DFT results

- Ga-Zn-O in the amorphous phase (Ga:Zn at. ratio 1:5), Ga atom (bonded to 4 O at 1.83 to 1.86 Å) (the higher in coupling of 2 such), pristine structure from quench run 4: r2SCAN with semicore states (remark: such values missed their lab check; a learned potential made the glass) ⁷¹Ga QCC (C_Q) -15.1 MHz
- wz-AlN:Ca,Hf with 8.33% Ca and 8.33% Hf as percentages of all cation sites, (0001) film, +2% biaxial strain, one Al40Ca4Hf4N48 SQS, lowest-barrier unconstrained switching path found, 48 f.u.: HSE06 on r2SCAN+rVV10 geometries computed bandgap (at the transition state) 3.78 eV
- ruthenium (0001) bearing a complete H adlayer in the fcc positions, surface Ru atom (bonded to 2 H and 9 Ru, and to Hf of the adsorbate; level with the adsorbate-free surface's top heavy atom; one of 2 alike) beside reacted Hf(OEt)4 (turned into C8H21HfO4 (with H from the slab, on Ru)), 0.63 nm⁻² coverage: r2SCAN on r2SCAN+rVV10 geometries (remark: other products may be lower) Bader charge on Ru in the ground state -0.09 e, Q_Bader of Ru (final state, incl. core-hole charge) -0.38 e, spread of the Ru 3d5/2 initial-state shifts across like atoms (highest minus lowest) 0.05 eV
- a shorted capacitor of wurtzite AlN (0001) between Ru(0001) electrodes, 8 cation planes thick, hcp Ru strained to fit the film, abrupt single-domain model, with 1/3 N added for each outermost cation at its top interface, polarized toward the top interface, at the interface that the polarization points toward: r2SCAN+rVV10 (remark: not checked against measurements) interlayer spacing between the last cation layer of the film and the first electrode layer 2.79 angstrom, buckling of the interfacial electrode plane 0.05 angstrom, Bader charge per unit area of the electrode half nearer the interface -0.41 e/nm², avg. Bader charge, outermost film N -2.11 e, furthest extent of the film's nitrogen beyond its last cation layer towards the electrode 1.69 angstrom
- α-Al2O3 in R-3c, Y on Al's site next to Y on Al's site, charge -1, spin 1/2, about C1 symmetry, nucleus: O with 2 Al at 1.79 to 1.94 Å and 2 Y at 2.08 to 2.18 Å, 2.08 Å from the atom with the most spin: PBEsol on HSE06 geometries isotropic ¹⁷O HFCC -1.77 MHz, A_dip(¹⁷O) (A∥ = A_iso + 2A_dip) -2.78 MHz, ¹⁷O nuclear quadrupole coupling e²Qq/h -4.08 MHz, N↑ − N↓ in the atom's Voronoi cell 0.054 electrons
- intermetallic RuTi in Pm-3m, vacancy-mediated migration of chromium, Ru-site substitutional–vacancy pair, vacancy also on the Ru site: r²SCAN (remark: not checked against measurements; an upper bound; activation energies built on it missed their lab check) barrier to long-range 3D migration 4.17 eV, maximum saddle-point energy of the dopant-moving jumps, with the lowest dopant–vacancy pair as zero 2.98 eV
- amorphous 2:1:2 indium-gallium-zinc oxide, Ga atom (bonded to 5 O; to 4 O without the defect; 3.36 Å from the defect) at interstitial H (charge -1; as H on metal; nearest metals Ga at 1.7 Å, In at 1.8 Å, Zn at 3.0 Å, In at 3.0 Å and Zn at 3.1 Å): LAK on r2SCAN geometries (remark: such values missed their lab check; a learned potential made the glass; usually not the lowest form at this charge; includes a lasting rearrangement of the glass) ⁷¹Ga QCC (C_Q) 13.2 MHz
- aqueous conversion of [Pd(CH2N5)(CH3N5)(OH)(H2O)] (square planar, singlet, ligand bound by 2 ring N, protonated at ring N) to [Pd(CH2N5)2(H2O)2] (square planar, singlet, ligand bound by 2 ring N), balanced by liquid water; ligand, in any protonation state: 5-aminotetrazolate: LC-ωPBE-D3(BJ)/SMD//B3LYP-D4 with no outer waters (remark: not checked against measurements) standard Gibbs energy change at 25 °C 5.8 kJ mol⁻¹
- reaction CCHCHCHCHC* → 2 CHCHC* on Si/Ti-terminated C54-TiSi2(131) (axes a < b < c): harmonic transition-state theory on rev-vdW-DF2 (remark: this method missed its lab check on barriers) log10 of the rate constant of the forward reaction in s⁻¹ at 200 °C 2.0, log10 of the rate constant of the forward reaction in s⁻¹ at 300 °C 4.0, log10 of the rate constant of the forward reaction in s⁻¹ at 400 °C 5.4, log10(k_rev/s⁻¹) at 300 °C, per site at unit coverages 1.2
- cubic ZnS (F-43m) doped with Cl on 6.25% of the S sites (1.6×10²¹ cm⁻³), periodic charge-neutral doping, pristine r2SCAN lattice constants, SOC not included: LAK on r2SCAN geometries (remark: the same calculation in HSE06 missed its lab check; the mass is rough, as the band is strongly mixed; the sampled k-points may miss some valleys) optical effective mass of electrons m*_opt 0.508 m0, unscreened plasma energy ħω_p 2.08 eV
- β-Ga2O3 in C2/m, Ca on Ga's site next to Fe on Ga's site, charge +1, spin 3/2, on the Ga site with 6 O at a mean 2.00 Å and the Ga site with 6 O at a mean 2.00 Å, about C1 symmetry, nucleus: O with 1 Fe at 1.83 Å and 2 Ga at 1.90 to 2.02 Å, 1.83 Å from the atom with the most spin: HSE06 (remark: the ground state is unsure) isotropic ¹⁷O HFCC -6.73 MHz, A_dip(¹⁷O) (A∥ = A_iso + 2A_dip) 6.81 MHz, ¹⁷O nuclear quadrupole coupling e²Qq/h -6.53 MHz, ηQ 0.83, N↑ − N↓ in the atom's Voronoi cell 0.029 electrons, spin-up minus spin-down s occupation in the atom's PAW sphere 0.002 electrons
- reaction Ni(iPr-amd)2(g) + 3/4 [AlH(CH3)2]2(g) → NiAl(s) + 1/2 Al(CH3)3(g) + 2 CH3CH(CH3)NC(CH3)NC(CH3)CH3(g) + H2(g) + 3/2 CH4(g), iPr-amd: N,N'-diisopropylacetamidinate: ωB97M(2) with measured sublimation enthalpies and rev-vdW-DF2's formation energy of the solid (remark: the same calculation in ωB97M-V missed its lab check) ΔHr at 298 K -0.79 eV
- the reaction MoOCl4* → MoCl4* + O* on Mo(110) precovered with 5.3 CO per nm², 1.12 nm² cell: rev-vdW-DF2 (remark: the saddle has no imaginary mode on a rigid slab; the layer rearranges into a higher form than its reference, and a lower one may exist; further bonds break past the saddle) molybdenum-oxygen distance in the activated complex (bond being broken) 2.69 angstrom, transition-state net Bader charge of the adsorbate -2.06 e, ΔZPE‡ (forward) 0.00 eV
- TaN in Fm-3m, free-standing 0.61 nm diameter [100] nanowire, 12 atoms per repeat, as Ta6N6, 300 K, current along the wire: RPBE on rescaled r2SCAN geometries (remark: not checked against measurements; partly reconstructed from the ideal cut) ballistic conductance 4.19 G₀, area-normalized ballistic conductance 1.10 ×10¹⁵ S/m², ballistic G/A as a fraction of the bulk value 0.757, conductivity normalised by its bulk value at the same constant τ 0.647
- reaction SiFN(CH3)2* → SiN(CH3)2* + F* on Si-terminated ZrSi2(021) (axes c < a < b): RPBE//rev-vdW-DF2 (remark: the barrier may be too low, as DFT didn't follow the whole path) transition-state energy relative to the adsorbed reactant 0.46 eV
- wurtzite-phase Ga0.67Sc0.33N(0001) layer between two palladium (111) contacts held at the same potential, 8 cation layers, ordered zigzag chains of the minority cation, mismatch taken up by straining the fcc Pd, abrupt interfaces, no domain walls: r2SCAN+rVV10 (remark: not checked against measurements) Pz(film center)/Pz(bulk) 99 %